Calculations on B20 cobalt monosilicide (biaxial ε∥ = +3%, (110) plane) with GFN1-xTB (tight binding) yield a mean atomic volume of 12 Å³/atom.